Within r²SCAN, a Ga atom (neighbours O at 1.85, 1.85, 1.86 and 1.87 Å; nearest metal Ga at 3.06 Å; 4.67 Å from the defect) at an O vacancy with one H 2.3 Å away (charge 0; as H on metal; the missing O was bonded to 3 Ga; the metals nearest to the vacant site are Ga at 1.8 Å, Ga at 2.0 Å, Ga at 2.2 Å, Ga at 3.1 Å and Zn at 3.4 Å) in amorphous Ga-Zn oxide (Ga:Zn = 5:1) (remark: not checked against measurements; a learned potential made the glass; this method's Ga and In couplings were 30 to 70% too small in two measured radicals; the isotropic part lacks core polarization; this form is never the stable one in HSE06) is found to have an isotropic average Tr(A)/3 of the ⁶⁹Ga hyperfine tensor of 58.3 MHz, a principal ⁶⁹Ga hyperfine coupling constant of smallest magnitude of 55.9 MHz, an intermediate-magnitude principal value of the ⁶⁹Ga hyperfine tensor of 56.4 MHz and a ⁶⁹Ga hyperfine coupling A_zz (largest-magnitude principal value) of 62.8 MHz.
A Ga atom (neighbours O at 1.82 and 1.97 Å; H at 1.68 Å; nearest metal Zn at 2.76 Å; 1.68 Å from the defect) with the most spin in its sphere at an O vacancy holding one H (charge 0; as H on metal; the missing O was bonded to 1 In, 1 Ga and 1 Zn; nearest metals Ga at 2.1 Å, Zn at 2.2 Å, In at 2.5 Å, Zn at 3.0 Å and Zn at 3.5 Å) in amorphous In-Ga-Zn-O (In:Ga:Zn = 4:2:3) was studied in HSE06 on r2SCAN geometries (remark: not checked against measurements; a learned potential made the glass; it may ionize in a larger cell; this method's Ga and In couplings were 30 to 70% too small in two measured radicals; the isotropic part lacks core polarization; this form is never the stable one in HSE06), where its isotropic average Tr(A)/3 of the ⁶⁹Ga hyperfine tensor equals 2857 MHz, its principal ⁶⁹Ga hyperfine coupling constant of smallest magnitude equals 2778 MHz, its intermediate-magnitude principal value of the ⁶⁹Ga hyperfine tensor equals 2781 MHz and its ⁶⁹Ga hyperfine coupling A_zz (largest-magnitude principal value) equals 3012 MHz.
A Ga atom (neighbours O at 1.81, 1.88, 1.89, 2.04 and 2.08 Å; nearest metal Ga at 2.87 Å; 4.92 Å from the defect) at an O vacancy holding one H (charge 0; as H on metal; the missing O was bonded to 2 Ga and 1 Zn; nearest metals Ga at 1.7 Å, Ga at 1.9 Å, Zn at 2.3 Å, Zn at 3.0 Å and Zn at 3.3 Å) in amorphous gallium-zinc oxide (1:1 Ga:Zn) was studied in HSE06 on r2SCAN geometries (remark: not checked against measurements; a learned potential made the glass; it may ionize in a larger cell; this method's Ga and In couplings were 30 to 70% too small in two measured radicals; the isotropic part lacks core polarization; this form is never the stable one in HSE06), where its isotropic average Tr(A)/3 of the ⁶⁹Ga hyperfine tensor equals 153 MHz, its principal ⁶⁹Ga hyperfine coupling constant of smallest magnitude equals 149 MHz, its intermediate-magnitude principal value of the ⁶⁹Ga hyperfine tensor equals 149 MHz and its ⁶⁹Ga hyperfine coupling A_zz (largest-magnitude principal value) equals 162 MHz.
Within HSE06 on r2SCAN geometries, a Ga atom (neighbours O at 1.84, 1.84, 1.92, 1.94 and 2.10 Å; nearest metal Ga at 2.91 Å; 4.92 Å from the defect) at an O vacancy holding one H (charge 0; as H on metal; the missing O was bonded to 3 Ga; nearest metals Ga at 1.9 Å, Ga at 2.1 Å, Ga at 2.3 Å, Ga at 3.1 Å and Ga at 3.1 Å) in amorphous-phase Ga2O3 (remark: not checked against measurements; a learned potential made the glass; this method's Ga and In couplings were 30 to 70% too small in two measured radicals; the isotropic part lacks core polarization; this form is never the stable one in HSE06) is found to have an isotropic average Tr(A)/3 of the ⁶⁹Ga hyperfine tensor of 150 MHz, a principal ⁶⁹Ga hyperfine coupling constant of smallest magnitude of 145 MHz, an intermediate-magnitude principal value of the ⁶⁹Ga hyperfine tensor of 145 MHz and a ⁶⁹Ga hyperfine coupling A_zz (largest-magnitude principal value) of 160 MHz.
Within HSE06 on r2SCAN geometries, a Ga atom (neighbours O at 1.81, 1.82, 1.86 and 1.88 Å; nearest metal Ga at 2.76 Å; 7.75 Å from the defect) at an O vacancy holding one H (charge 0; as H on metal; the missing O was bonded to 2 Ga and 1 Zn; nearest metals Ga at 1.8 Å, Ga at 1.8 Å, Zn at 2.2 Å, Ga at 3.0 Å and Zn at 3.1 Å) in amorphous Ga-Zn oxide (Ga:Zn = 2:1) (remark: not checked against measurements; a learned potential made the glass; this method's Ga and In couplings were 30 to 70% too small in two measured radicals; the isotropic part lacks core polarization; this form is never the stable one in HSE06) is found to have an isotropic average Tr(A)/3 of the ⁶⁹Ga hyperfine tensor of 28.8 MHz, a principal ⁶⁹Ga hyperfine coupling constant of smallest magnitude of 27.5 MHz, an intermediate-magnitude principal value of the ⁶⁹Ga hyperfine tensor of 27.8 MHz and a ⁶⁹Ga hyperfine coupling A_zz (largest-magnitude principal value) of 30.9 MHz.